Simulation summary

CCSD(T)//ωB97X-D3(BJ) gives dissociative electron attachment to gas-phase MoS₂ yielding S⁻ and MoS (remark: not checked against measurements; some of this molecule's thresholds have a large triples correction) a thermochemical reaction threshold ΔE(0 K) of 2.69 eV.
ωB97M-V without VV10//ωB97X-D3(BJ) predicts that gaseous WCl4Br (name: bromotetrachlorotungsten) (remark: not checked against measurements) has an isotropic static electronic polarizability of 19.6 Å³.
ωB97M-V//ωB97X-D3(BJ) gives the gas-phase DEA pathway from CH₃CHFCH₃ to the fragment anion CH₃⁻ and its neutral counterpart CH₃CHF (parent molecule: 2-fluoropropane) (remark: not checked against measurements) a thermochemical reaction threshold ΔE(0 K) of 3.84 eV.
r²SCAN+rVV10 predicts that a supported Ta_5 cluster on a single layer of WS₂ (most favorable adsorption geometry found, cluster unreacted with the surface) (remark: this method missed its lab check; a much lower form may have been missed; rests on an intact structure that is metastable against reacting with the surface) has a ΔE of fission into supported clusters of size 3 and 2 of 5.12 eV.